Hf2S3Se (Pm) by rVV10 (remark: without LO-TO splitting) => highest optical phonon frequency at Γ 311 cm⁻¹
silver aluminium sulfide (Pna21), at 6 GPa by r²SCAN+D4 (remark: without LO-TO splitting) => highest optical phonon frequency at Γ 510 cm⁻¹